First-principles data

| crystal | symmetry | case | method | result |
|---|---|---|---|---|
| Y3Zr2PbSn2 intermetallic | Cmcm, No. 63 | - | r2SCAN | rigidity modulus 52 GPa; tensile modulus 128 GPa |
| RhHg4 intermetallic | Im-3m, No. 229 | (1 0 0)-oriented surface | r2SCAN+rVV10 | surface energy γ 1.06 J/m2 |